* LiFeAl2O6 (space group C2/m), (010) surface, 12.6 Å film: r²SCAN+rVV10 (remark: not the ground state; doubtful: it includes the strain energy of another functional's geometry) surface energy γ 1.68 J m-2
* BeCd2SeTe2 (space group #44), (1 0 0) surface, film thickness 8.4 Å: hybrid DFT (HSE06) surface energy γ 0.16 J m-2
* Ti2VGe6 (space group #21), (0 0 1) surface, film thickness 6.7 Å: DFT-PBEsol surface energy γ 1.72 J m-2
* ordered Hg0.5Zn0.5Se (space group #122), (1 1 0) surface, film thickness 4.2 Å: MACE-MPA-0 (machine-learned potential) surface energy γ 0.16 J m-2
* NbRuCu (space group #107), (1 1 0) surface, film thickness 9.1 Å: DFT (r2SCAN) surface energy γ 2.17 J m-2
* Ag3Sn (space group #139), (1 0 0) surface, film thickness 4.2 Å: DFT (r2SCAN) surface energy γ 0.78 J m-2
* TlSe-type In0.5Ga0.5Te, (1 0 0) surface, film thickness 8.3 Å: DFT (LDA) (remark: doubtful: it includes the strain energy of another functional's geometry) surface energy γ 0.26 J m-2
* CoCuAl2 (space group #225), (1 1 0) surface, film thickness 10.2 Å: DFT-PBEsol surface energy γ 1.65 J m-2
* BaY4In5 (space group P4/mmm), (110) surface, 5.3 Å film: r²SCAN+SOC (remark: doubtful: it includes the strain energy of another functional's geometry) surface energy γ 0.80 J m-2
* Bi3GaO6 (space group #14), (0 0 1) surface, film thickness 12.2 Å: SevenNet-l3i5 (machine-learned potential) (remark: doubtful: the cells may differ in a second way, such as a distortion that only some of them made, so their differences needn't come from the stated change) surface energy γ 0.56 J m-2
* Pt (space group I4/mmm), (110) surface, 21.3 Å film: OFR2 (remark: doubtful: it includes the strain energy of another functional's geometry) surface energy γ 1.67 J m-2; vs measured: Pt (Fm-3m): mean surface energy = 2.28 J/m² (polycrystal)
* Sr2ScO3F (space group #129), (1 0 0) surface, film thickness 6.0 Å: SevenNet-0 (machine-learned potential) surface energy γ 0.82 J m-2
* cubic cesium potassium antimonide, (1 1 0) surface, film thickness 12.1 Å: DFT (r2SCAN) surface energy γ 0.30 J m-2
* Rh8Ni (space group #139), (0 0 1) surface, film thickness 3.8 Å: DFT (r2SCAN) surface energy γ 2.60 J m-2
* LiInSi2O6 pyroxene, (0 0 1) surface, film thickness 10.1 Å: r²SCAN+D4 (remark: doubtful: it includes the strain energy of another functional's geometry) surface energy γ 1.58 J m-2
* Sc5RhGa4 (space group #123), (1 1 0) surface, film thickness 7.0 Å: DFT (r2SCAN) surface energy γ 1.36 J m-2
* YbPt2B (space group #180), (11-20) surface, film thickness 8.9 Å: PET-OMat-S (machine-learned potential) surface energy γ 1.53 J m-2
* Zr4NiS8 (space group #12), (1 0 0) surface, film thickness 12.5 Å: hybrid DFT (HSE06) (remark: doubtful: it includes the strain energy of another functional's geometry) surface energy γ 1.14 J m-2
* SrYAgSSe2 (space group #63), (1 1 0) surface, film thickness 11.8 Å: PET-OMat-S+D3(BJ) (machine-learned potential) surface energy γ 0.88 J m-2
* Ta2NbP3 (space group #155), (10-10) surface, film thickness 4.9 Å: hybrid DFT (HSE06) (remark: doubtful: it includes the strain energy of another functional's geometry) surface energy γ 2.58 J m-2
* YCuSi (space group #194), (11-20) surface, film thickness 4.1 Å: hybrid DFT (HSE06) (remark: doubtful: it includes the strain energy of another functional's geometry) surface energy γ 1.46 J m-2
* SrAuAs (space group #187), (11-20) surface, film thickness 8.9 Å: optPBE-vdW (remark: doubtful: it includes the strain energy of another functional's geometry) surface energy γ 0.82 J m-2
* TiAuAl (space group #216), (1 1 0) surface, film thickness 10.7 Å: PET-OMAD-S (machine-learned potential) surface energy γ 1.86 J m-2
* IrPdCuGa (space group #216), (1 1 0) surface, film thickness 8.4 Å: BEEF-vdW (remark: doubtful: it includes the strain energy of another functional's geometry) surface energy γ 1.53 J m-2
* MgLa2HfO6 (space group #148), (11-20) surface, film thickness 5.7 Å: vdW-DF-C09 (remark: doubtful: it includes the strain energy of another functional's geometry) surface energy γ 1.43 J m-2
* AlGeP (space group P3m1), (11-20) surface, 7.8 Å film: DFT-PBEsol surface energy γ 1.00 J m-2
* Sc3IrO (space group #167), (10-10) surface, film thickness 3.5 Å: r²SCAN+D3(BJ)-ATM (remark: doubtful: it includes the strain energy of another functional's geometry) surface energy γ 1.48 J m-2
* SrMg6La5 (space group #71), (0 0 1) surface, film thickness 8.4 Å: DFT (r2SCAN) surface energy γ 0.84 J m-2
* Ru3Al2B2 (space group Cmmm), (100) surface, 6.0 Å film: DFT-PBEsol surface energy γ 2.87 J m-2
* Rb2Au2SeTe (space group Amm2), (010) surface, 10.5 Å film: DFT-PBEsol (remark: doubtful: the cells may differ in a second way, such as a distortion that only some of them made, so their differences needn't come from the stated change) surface energy γ 0.15 J m-2
* ordered In0.5Al0.5P (space group #122), (1 1 0) surface, film thickness 6.0 Å: DFT-PBEsol surface energy γ 0.89 J m-2
* La3PdGa3Ge2 (space group #189), (10-10) surface, film thickness 6.3 Å: DFT (r2SCAN) surface energy γ 0.87 J m-2